First-principles data

Formula & Case & Theory & Remark & Result \\
\hline
low-density amorphous InGaZnO4 (4.75 g/cm³) & O atom (neighbours Zn at 1.96 Å (which has 4 O), In at 2.28 Å (5 O), In at 2.30 Å (6 O), In at 2.31 Å (3 O); 3.04 Å from the defect) at an O vacancy holding one H (charge -1; as H on metal; the missing O was bonded to 2 In and 1 Zn; nearest metals In at 1.4 Å, In at 2.4 Å, Zn at 2.6 Å, Ga at 3.1 Å and In at 3.7 Å) & HSE06 on r2SCAN geometries & such values missed their lab check; a learned potential made the glass; metals trap two of the electrons, and in HSE06 such forms are almost never as stable as charge +1; the sign means little, as η is near 1 & C_Q (e²qQ/h) of ¹⁷O -2.08 MHz; electric field gradient asymmetry parameter 0.90 \\
amorphous ternary oxide containing indium and gallium in a mole ratio of 1 to 2 & O atom (bonded to 2 In and 1 Ga; 2.68 Å from the defect) at interstitial H (charge -1; as H on metal; nearest metals Ga at 1.5 Å, In at 3.0 Å, In at 3.0 Å, Ga at 3.1 Å and Ga at 3.2 Å) & DFT-r2SCAN & such values missed their lab check; a learned potential made the glass; usually not the lowest form at this charge & C_Q (e²qQ/h) of ¹⁷O 5.55 MHz; electric field gradient asymmetry parameter 0.21 \\
amorphous ternary oxide containing indium and zinc in a mole ratio of 1 to 1 & O atom (bonded to 2 In and 2 Zn; 3.35 Å from the defect) at interstitial H (charge +1; as a hydroxyl; nearest metals Zn at 2.3 Å, Zn at 2.5 Å, In at 2.7 Å, Zn at 2.7 Å and In at 2.9 Å) & HSE06 on r2SCAN geometries & such values missed their lab check; a learned potential made the glass; includes a lasting rearrangement of the glass & C_Q (e²qQ/h) of ¹⁷O 2.28 MHz \\
amorphous ternary oxide containing indium and zinc in a mole ratio of 1 to 2 & O atom (bonded to 1 In and 2 Zn; 1.58 Å from the defect) at interstitial H (charge +1; as a hydroxyl; nearest metals Zn at 2.4 Å, Zn at 2.6 Å, Zn at 2.6 Å, In at 2.7 Å and In at 2.8 Å) & LAK on r2SCAN geometries & such values missed their lab check; a learned potential made the glass & C_Q (e²qQ/h) of ¹⁷O -3.79 MHz \\
amorphous mixed oxide of indium, gallium and zinc in the atomic proportions 2:1:1 & O atom (bonded to 1 Ga and 2 Zn; 3.32 Å from the defect) at interstitial H (charge -1; as a hydroxyl; nearest metals Zn at 2.5 Å, Zn at 2.6 Å, In at 2.6 Å, In at 2.8 Å and Ga at 2.8 Å) & DFT-r2SCAN & such values missed their lab check; a learned potential made the glass; metals trap two of the electrons, and in HSE06 such forms are almost never as stable as charge +1; includes a lasting rearrangement of the glass & C_Q (e²qQ/h) of ¹⁷O 3.98 MHz; electric field gradient asymmetry parameter 0.77 \\
amorphous mixed oxide of indium, gallium and zinc in the atomic proportions 10:1:1 & O atom (bonded to 4 In; 2.97 Å from the defect) at an O vacancy holding one H (charge -1; as H on metal; the missing O was bonded to 2 In and 1 Ga; nearest metals Ga at 2.0 Å, In at 2.7 Å, In at 3.0 Å, In at 3.1 Å and In at 3.4 Å) & HSE06 on r2SCAN geometries & such values missed their lab check; a learned potential made the glass; it may ionize in a larger cell; metals trap two of the electrons, and in HSE06 such forms are almost never as stable as charge +1; includes a lasting rearrangement of the glass & C_Q (e²qQ/h) of ¹⁷O -2.98 MHz \\
amorphous mixed oxide of indium, gallium and zinc in the atomic proportions 1:2:1 & O atom (bonded to 2 In and 1 Ga; 2.49 Å from the defect) at an O vacancy holding one H (charge -1; as H on metal; the missing O was bonded to 1 In and 2 Ga; nearest metals Ga at 1.9 Å, In at 2.5 Å, Ga at 2.7 Å, In at 3.0 Å and In at 3.6 Å) & DFT-r2SCAN & such values missed their lab check; a learned potential made the glass; metals trap two of the electrons, and in HSE06 such forms are almost never as stable as charge +1; includes a lasting rearrangement of the glass & C_Q (e²qQ/h) of ¹⁷O 6.65 MHz; electric field gradient asymmetry parameter 0.28 \\
amorphous mixed oxide of indium, gallium and zinc in the atomic proportions 4:2:3 & O atom (bonded to 2 In and 1 Zn at 1.91 to 2.06 Å), quenched sample no. 3, free of defects & HSE06 on r2SCAN geometries & such values missed their lab check; a learned potential made the glass & C_Q (e²qQ/h) of ¹⁷O 5.08 MHz \\
amorphous mixed oxide of indium, gallium and zinc in the atomic proportions 1:3:6 & O atom (bonded to 1 Ga and 3 Zn; 2.92 Å from the defect) at an O vacancy holding two H (charge 0; as two H on metals; the missing O was bonded to 1 Ga and 3 Zn; nearest metals Zn at 2.0 Å, Zn at 2.1 Å, Ga at 2.6 Å, Zn at 2.8 Å and Zn at 3.3 Å) & DFT-r2SCAN & such values missed their lab check; a learned potential made the glass & C_Q (e²qQ/h) of ¹⁷O 3.68 MHz; electric field gradient asymmetry parameter 0.56 \\
amorphous mixed oxide of indium, gallium and zinc in the atomic proportions 3:1:1 & O atom (bonded to 3 In and 1 Zn; 2.91 Å from the defect) at an O vacancy (charge 0; the missing O was bonded to 4 In; nearest metals In at 1.9 Å, In at 2.0 Å, In at 2.6 Å, In at 2.6 Å and In at 3.6 Å) & HSE06 on r2SCAN geometries & such values missed their lab check; a learned potential made the glass & C_Q (e²qQ/h) of ¹⁷O 1.34 MHz \\
amorphous ternary oxide containing indium and gallium in a mole ratio of 2 to 1 & O atom (bonded to 1 In and 2 Ga; 2.73 Å from the defect) at an O vacancy holding one H (charge +1; as H on metal; the missing O was bonded to 1 In and 2 Ga; nearest metals Ga at 2.1 Å, Ga at 2.5 Å, In at 3.1 Å, Ga at 3.2 Å and Ga at 3.6 Å) & HSE06 on r2SCAN geometries & such values missed their lab check; a learned potential made the glass & C_Q (e²qQ/h) of ¹⁷O 4.75 MHz \\
amorphous ternary oxide containing indium and gallium in a mole ratio of 1 to 1 & O atom (bonded to 4 In at 2.08 to 2.23 Å), quenched sample no. 1, free of defects & DFT-r2SCAN & such values missed their lab check; a learned potential made the glass & C_Q (e²qQ/h) of ¹⁷O 1.36 MHz; electric field gradient asymmetry parameter 0.87 \\
amorphous mixed oxide of indium, gallium and zinc in the atomic proportions 5:1:3 & O atom (bonded to 2 In and 1 Zn; to 3 In and 1 Zn without the defect; 2.29 Å from the defect) at an O vacancy (charge +2; the missing O was bonded to 2 In and 1 Zn; nearest metals Zn at 2.0 Å, In at 2.4 Å, In at 2.5 Å, In at 3.4 Å and In at 3.5 Å) & LAK on r2SCAN geometries & such values missed their lab check; a learned potential made the glass & C_Q (e²qQ/h) of ¹⁷O -3.70 MHz \\
amorphous In-Ga-Zn oxide (In:Ga:Zn = 2:1:3) & O atom (bonded to 1 In, 1 Ga and 1 Zn; 3.96 Å from the defect) at interstitial H (charge -1; as a hydroxyl; nearest metals Zn at 2.5 Å, Zn at 2.6 Å, In at 2.7 Å, In at 2.9 Å and Zn at 2.9 Å) & HSE06 on r2SCAN geometries & such values missed their lab check; a learned potential made the glass; it may ionize in a larger cell; metals trap two of the electrons, and in HSE06 such forms are almost never as stable as charge +1 & C_Q (e²qQ/h) of ¹⁷O 4.96 MHz \\
amorphous mixed oxide of indium, gallium and zinc in the atomic proportions 3:1:2 & O atom (bonded to 1 In, 1 Ga and 1 Zn; 2.74 Å from the defect) at an O vacancy holding two H (charge +2; as one H on metal and a hydroxyl; the missing O was bonded to 2 In and 1 Ga; nearest metals Ga at 1.8 Å, In at 2.2 Å, In at 2.4 Å, Ga at 3.4 Å and Zn at 3.5 Å) & HSE06 on r2SCAN geometries & such values missed their lab check; a learned potential made the glass & C_Q (e²qQ/h) of ¹⁷O 5.29 MHz \\
amorphous In-Ga-Zn oxide (In:Ga:Zn = 4:1:1) & O atom (neighbours In at 2.10 Å (which has 6 O), In at 2.11 Å (5 O), Zn at 2.14 Å (4 O), In at 2.18 Å (4 O); 2.7 Å from the defect) at an O vacancy (charge 0; the missing O was bonded to 3 In and 1 Zn; nearest metals Zn at 1.9 Å, In at 2.0 Å, In at 2.1 Å, In at 2.3 Å and In at 3.7 Å) & LAK on r2SCAN geometries & such values missed their lab check; a learned potential made the glass; it may ionize in a larger cell & C_Q (e²qQ/h) of ¹⁷O 3.84 MHz; electric field gradient asymmetry parameter 0.81 \\
amorphous mixed oxide of indium, gallium and zinc in the atomic proportions 1:1:2 & O atom (bonded to 2 In and 2 Zn; 2.51 Å from the defect) at an O vacancy (charge +2; the missing O was bonded to 1 In and 3 Zn; nearest metals Zn at 2.0 Å, Zn at 2.0 Å, Zn at 2.3 Å, In at 2.4 Å and In at 3.3 Å) & LAK on r2SCAN geometries & such values missed their lab check; a learned potential made the glass; includes a lasting rearrangement of the glass & C_Q (e²qQ/h) of ¹⁷O 1.93 MHz \\
Ga2O3 in the amorphous state & O atom (bonded to 3 Ga at 1.84 to 1.89 Å), quenched sample no. 1, free of defects & DFT-r2SCAN & such values missed their lab check; a learned potential made the glass & C_Q (e²qQ/h) of ¹⁷O 5.73 MHz; electric field gradient asymmetry parameter 0.07 \\
amorphous ternary oxide containing gallium and zinc in a mole ratio of 1 to 1 & O atom (bonded to 2 Ga and 1 Zn; 3.08 Å from the defect) at interstitial H (charge -1; as H on metal; nearest metals Zn at 1.6 Å, Zn at 1.9 Å, Ga at 2.2 Å, Ga at 3.0 Å and Ga at 3.1 Å) & HSE06 on r2SCAN geometries & such values missed their lab check; a learned potential made the glass; usually not the lowest form at this charge & C_Q (e²qQ/h) of ¹⁷O 5.19 MHz \\
amorphous ternary oxide containing indium and gallium in a mole ratio of 3 to 1 & O atom (bonded to 4 In; 3.01 Å from the defect) at an O vacancy (charge +2; the missing O was bonded to 3 In; nearest metals In at 2.2 Å, In at 2.3 Å, In at 2.3 Å, In at 3.6 Å and In at 3.6 Å) & HSE06 on r2SCAN geometries & such values missed their lab check; a learned potential made the glass & C_Q (e²qQ/h) of ¹⁷O 3.28 MHz \\
amorphous ternary oxide containing gallium and zinc in a mole ratio of 1 to 2 & O atom (bonded to 1 Ga and 3 Zn at 1.84 to 2.09 Å), quenched sample no. 1, free of defects & r2SCAN with semicore states & such values missed their lab check; a learned potential made the glass; the sign means little, as η is near 1 & C_Q (e²qQ/h) of ¹⁷O -2.73 MHz \\
amorphous In-Zn oxide (In:Zn = 2:1) & O atom (bonded to 4 In; 2.18 Å from the defect) at interstitial H (charge -1; as a hydroxyl; nearest metals Zn at 2.3 Å, Zn at 2.5 Å, In at 2.7 Å, In at 2.9 Å and In at 2.9 Å) & LAK on r2SCAN geometries & such values missed their lab check; a learned potential made the glass; it may ionize in a larger cell; metals trap two of the electrons, and in HSE06 such forms are almost never as stable as charge +1; includes a lasting rearrangement of the glass & C_Q (e²qQ/h) of ¹⁷O 2.78 MHz \\
amorphous ternary oxide containing indium and zinc in a mole ratio of 1 to 5 & O atom (bonded to 1 In and 2 Zn; 2.85 Å from the defect) at an O vacancy holding two H (charge +2; as one H on metal and a hydroxyl; the missing O was bonded to 3 In; nearest metals In at 2.1 Å, In at 2.2 Å, In at 2.9 Å, Zn at 3.5 Å and In at 3.6 Å) & DFT-r2SCAN & such values missed their lab check; a learned potential made the glass & C_Q (e²qQ/h) of ¹⁷O 5.12 MHz; electric field gradient asymmetry parameter 0.23 \\